Computed values

At the PBEsol+DMFT level, the (010) surface of TiSi3C4 [Cm] (4.7 Å film) shows a maximum long-time d-shell magnetic moment in the paramagnetic phase of 0.029 Bohr magnetons and a max. instantaneous d moment of 1.451 Bohr magnetons. At the PBEsol+DMFT level, CrTi3N4 [#47] shows a maximum long-time d-shell magnetic moment in the paramagnetic phase of 2.166 Bohr magnetons and a max. instantaneous d moment of 2.610 Bohr magnetons. According to PBEsol+DMFT, neutral interstitial Ba in Fe2YBa3O9 [#164] (30-atom cell) has a maximum long-time d-shell magnetic moment in the paramagnetic phase of 4.523 Bohr magnetons and a max. instantaneous d moment of 4.571 Bohr magnetons. At the PBEsol+DMFT level, Co substituting for vanadium (next to 6 N) in V2Zr4C3N3 [#156] (1 in 6) shows a maximum long-time d-shell magnetic moment in the paramagnetic phase of 1.836 Bohr magnetons and a max. instantaneous d moment of 2.018 Bohr magnetons.